LDA on r2SCAN+rVV10 geometries gives a free-standing (010) film of 7 cation layers cut from monoclinic (P21/c) ZrO2 (bare) (remark: not checked against measurements) a surface energy per unit area (mean of both faces) of 1.60 J/m^2, an energy difference E − E_m (m: bulk monoclinic P21/c phase) of 382.9 meV per cation and an unsigned vacuum potential jump ΔV_vac between opposite faces of 0.00 eV. HSE06 on r2SCAN+rVV10 geometries gives an isolated slab with 8 metal-atom layers built from bulk non-polar Pbcn HfO₂ in the (101) orientation (4.9 x 5.7 x 5.2 Å reference cell for hkl, uncovered surfaces) (remark: not checked against measurements) a surface energy per unit area (mean of both faces) of 1.64 J/m^2, an energy difference E − E_m (m: bulk monoclinic P21/c phase) of 586.4 meV per cation, a parent-crystal ΔE vs. bulk monoclinic (P21/c) of 65.5 meV per cation and an unsigned vacuum potential jump ΔV_vac between opposite faces of 0.00 eV.